Simulation summary

crystal	space group	system	theory	remark	result
H at an interstitial site in amorphous In-Sn-Zn oxide (In:Sn:Zn = 3:1:2 at. ratio)	-	site-averaged	DD-PBE0 + transition-state theory with r2SCAN prefactors	a learned potential made the glass; not checked against measurements; in r2SCAN it would probably ionise first at some sites; a larger cell would probably lower r2SCAN's barrier at some sites; leaves out hops that are too fast for the theory, which lowers the mean	log10 of the lowest-barrier hop's rate per second (charge -1, H moves among the metals, at 400 °C) 7.1
amorphous InGaZnO4 with 6.9 OH per nm²	-	surface In atom (bonded to 4 O; 1.2 Å below the adsorbate-free surface's top heavy atom) beside the adsorbed product of the step O-H* + O-ZnEt* → (O)2Zn* + C2H6 (earlier: ZnEt2 binds at O-H and loses Et as C2H6), coverage 0.86 per nm²	r2SCAN on r2SCAN+rVV10 geometries	one small patch, and a learned potential made the glass; the surface is metastable, as it has a lower form; the product may have lower forms	Bader charge of In (ground state) 1.86 e; Bader charge of In (with the core hole, counting its charge) 2.28 e
monoclinic HfO2	P21/c	Ti on Hf's site next to Zr on Hf's site, charge -2, spin 1, about C1 symmetry, nucleus: O with 3 Hf at 2.09 to 2.18 Å and 1 Ti at 2.29 Å, 2.29 Å from the atom with the most spin	r2SCAN on HSE06 geometries	in a test radical the isotropic part was over 25% off the all-electron value	isotropic ¹⁷O hyperfine coupling a 0.08 MHz; axial ¹⁷O hyperfine coupling b (A∥ = a + 2b) 0.50 MHz
gaseous GaMe2(CH2tBu)	-	name: dimethyl(neopentyl)gallium	G0W0@ωB97X-D3(BJ)//ωB97X-D3(BJ)	not checked against measurements	binding energy of occupied level 14 (counted from the highest, with levels of like energy grouped) 25.3 eV; binding energy of occupied level 15 (counted from the highest, with levels of like energy grouped) 25.6 eV
Ru(0001) with one hcp-bound O atom per four top-layer Ru atoms (2×2 periodicity)	-	O atom (bonded to C and Si, and to Ru of the surface; one of 2 alike) of intact adsorbed Si(nPr)(OMe)3, at a coverage of 0.57/nm²	r2SCAN on r2SCAN+rVV10 geometries	-	Bader charge of O (ground state) -1.35 e; Bader charge of O (with the core hole, counting its charge) -0.82 e; adsorbate's gain of Bader electrons with the core hole (which overstates the charge transfer) 0.32; range of the initial-state O 1s shifts over the like atoms (highest less lowest) 0.06 eV
amorphous oxide of In and Zn in the atomic ratio 1:2	-	O atom (bonded to 2 In and 2 Zn; 2.96 Å from the defect) at interstitial H (charge -1; as H on metal; nearest metals Zn at 1.8 Å, In at 2.0 Å, Zn at 2.8 Å, Zn at 3.0 Å and In at 3.0 Å)	HSE06 on r2SCAN geometries	such values missed their lab check; a learned potential made the glass; usually not the lowest form at this charge	quadrupole coupling C_Q of ¹⁷O 1.63 MHz
Si–N bond cleavage in Si(NH2)F2-NHSiH3 (a silicon nitride cluster model) by OH⁻ with N(CH3)4⁺ in aqueous solution	-	associative mechanism, 3 additional explicit waters, preformed etchant complex at 1 mol/L	ωB97M-V/SMD//B3LYP-D4	this method missed its lab check; in ωB97M-V/SMD it lies below a neighboring minimum, so is no barrier from that side	Gibbs energy of the third transition state relative to the separated reactants (Si-N breaks and H transfer, 25 °C) 2.0 kJ/mol
silver (Ag)	No. 225	pair of substitutional In and Mn atoms on the Ag sublattice, 108-site cell, d_pair = 2.97 Å, site-to-site distance 2.90 Å, 4 host neighbors in common	DFT-r2SCAN	-	shortest Mn-Ag distance 2.85 Å; displacement of Mn off the lattice site 0.05 Å
an adatom of Nb on free-standing monolayer 2H-WS2	-	-	r2SCAN+rVV10 + spin-orbit coupling	such values missed their lab check	transition level above valence band (+2/+1) -0.45 eV; transition level below conduction band (+2/+1) 2.16 eV; transition level relative to the vacuum level (+2/+1) -6.17 eV
α-cristobalite SiO2(101) with 4.9 single silanols per nm²	-	reaction O-H* + BCl3 + NH3 → O-BCl2* + NH3·HCl (first ligand exchange), 1.63 nm² cell	HSE06-D3(BJ)//r2SCAN+rVV10 with a CCSD(T) cluster correction	r2SCAN+rVV10 missed its lab check on barriers; a higher saddle may lie on the way; the saddle covers only a later part of the step	activation barrier (from the start of the path) 0.22 eV; transition-state energy (relative to the separated reactants) -2.19 eV
amorphous oxide of In and Zn in the atomic ratio 1:3	-	O atom (bonded to 4 Zn at 1.90 to 2.02 Å), no defects, quench #6	LAK on r2SCAN geometries	such values missed their lab check; a learned potential made the glass	quadrupole coupling C_Q of ¹⁷O 1.44 MHz
V_N–S pair near the Si3N4/GaN heterointerface on the polar faces	-	depth 1.4 Å in the GaN, Ga-polar (0001) face against Si3N4, interface 1	DFT-HSE06	one site in one model; one charge is only metastable; this method missed its lab check	transition level above valence band of GaN (+1/-1) 3.91 eV
tantalum (Ta)	No. 229	random substitution of tantalum by tin, 6.0 for every 100 atomic sites of the perfect crystal	DFT-PBEsol	-	root-mean-square displacement of the atoms from their lattice sites 0.07 Å; largest principal strain against the perfect crystal at equal volume (in any cell, uncertain by up to 2 points) 0.4 %
dissociation of adsorbed CoH(PF3)4 into adsorbed Co(PF3)4 and H on Co/Si-terminated CoSi(100) with 5.1 preadsorbed P atoms per nm²	-	simulation cell of 1.56 nm² in the surface plane	rev-vdW-DF2	this method missed its lab check on clean surfaces' barriers; the surface itself rearranges	reverse activation barrier from the separately adsorbed products 0.51 eV
amorphous Al2O3 between TaN(001) electrodes with 4.8 more O per nm²	-	O atom (bonded to 3 Al at 1.75 to 1.80 Å; 2.6 Å from the defect's centre; 4.3 Å into the amorphous Al2O3 from the electrode's outer plane) at interstitial F (2.0 Å into the amorphous Al2O3 from the electrode's outer plane) in a stack	r2SCAN ΔSCF	atoms' shifts narrowly missed their lab check; one small model of the interface; the stack has a lower, rebuilt form; the oxide's binding energies are probably too high	core-level O 1s binding energy (from the Fermi level, calibrated to one measured line) 532.70 eV
F⁻ attack on the germanium model cluster Ge(GeH3)(OH)F-GeH3 with Ge–Ge bond rupture in aqueous solution	-	3 added explicit waters, c(etchant) = 1 mol/L, along the associative path	ωB97M-V/SMD//B3LYP-D4	this method missed its lab check	Gibbs energy of the product complex relative to the separated reactants (25 °C) 0.2 kJ/mol